Calculated properties

r2SCAN+rVV10 gives Cs2TiTeS2 in Cmcm an electric field gradient V_zz at Cs of -5.65 ×10²¹ V/m², a Cs-site field-gradient asymmetry parameter of 0.91, an abs(C_Q) for Cs of 0.469 MHz, a highest zero-field quadrupole resonance frequency of the Cs nuclei of 0.092 MHz, an electric field gradient V_zz at Ti of 3.97 ×10²¹ V/m² and a Ti-site field-gradient asymmetry parameter of 0.28. r2SCAN+rVV10 predicts that Cs4As3 in Cmcm has a DOS effective mass m_d* of the conduction band of 4.2 m_e, an electron effective density of states (Nc) at 300 K of 2.2e+20 cm^-3, an energy separation to the next conduction band of the same spin of 0.00 eV, a hole effective mass m_h* of 3.8 m_e, a valence band DOS mass of 5.1 m_e and an effective DOS N_v (T = 300 K) of 2.9e+20 cm^-3. r2SCAN+rVV10 predicts that RbAuCl2 in P63/mmc has an average volume per atom of 41 Å^3/atom. r2SCAN+U predicts that rhombohedral VCrIn2O6 in R3, rhombohedral has a 3d-projected electron count per V site in the occupied bands of 3.1, a centre of gravity of the occupied V 3d states with respect to the top of the valence band of -2.18 eV, a 2p-projected electron count per O site in the occupied bands of 5.0 and a centre of gravity of the occupied O 2p states with respect to the top of the valence band of -3.94 eV. r2SCAN+rVV10 gives orthorhombic GdCl3 (gadolinium chloride) in Cmcm, orthorhombic a DOS effective mass m_d* of the conduction band of 31 m_e, an electron effective density of states (Nc) at 300 K of 4.3e+21 cm^-3, an energy separation to the next conduction band of the same spin of 0.00 eV, an E_CBM(opposite spin) − E_CBM of 0.32 eV, a hole effective mass m_h* of 1.3 m_e and a hole effective mass parallel to the layers of 0.96 m_e. r2SCAN+rVV10 shifted to the HSE06 gap predicts that orthorhombic Cu2AgCsBr4 in I222, orthorhombic has a direct absorption edge (α = 1 μm⁻¹) of 4.14 eV, a calculated optical absorption onset relative to E_g of 0.82 eV, a direct absorption edge (α = 10 μm⁻¹) of 4.60 eV, a 589 nm absorption coefficient due to k-conserving transitions of 0.00 per μm and an ideal solar cell efficiency η (thickness L = 0.5 μm, direct absorption) of 0.0 %. DFT-r2SCAN gives monoclinic TlTh2P3O12 in C2/c, monoclinic an E above hull of 0.0 meV/atom, a cohesive energy per atom of 6.24 eV atom⁻¹, a ρ of 6.44 g/cm3 and an energy of formation including the spin-orbit interaction of -2.997 eV atom⁻¹. DFT-HSE06 predicts that rhombohedral InPmK2Cl6 in R3, rhombohedral (remark: 4f levels left out) has a calculated band gap of 4.4 eV. DFT-r2SCAN gives triclinic InAsO4·H2O in P-1, triclinic a mean Bader charge on indium atoms of 2.10 e, a mean Bader charge on hydrogen atoms of 0.65 e, a mean Bader charge on arsenic atoms of 2.85 e and a mean Bader charge on oxygen atoms of -1.25 e. DFT-r2SCAN gives BaSrAgAu in F-43m an average volume per atom of 31 Å^3/atom. DFT-r2SCAN gives tetragonal Au2ScCa in P4/mmm, tetragonal a real part ε_1 of the complex permittivity for 633 nm light of -2.7 and an ε_2 at 633 nm of 7.9. DFT-r2SCAN predicts that Y2Ni4RhSi3 in P-4m2 has a 4d-projected electron count per Y site in the occupied bands of 2.2, an yttrium 4d band centre (filled states only, Fermi level at zero) of -2.87 eV, a 3d-projected electron count per Ni site in the occupied bands of 8.9, a nickel 3d band centre (filled states only, Fermi level at zero) of -2.34 eV, a 4d-projected electron count per Rh site in the occupied bands of 8.4 and a rhodium 4d band centre (filled states only, Fermi level at zero) of -2.84 eV.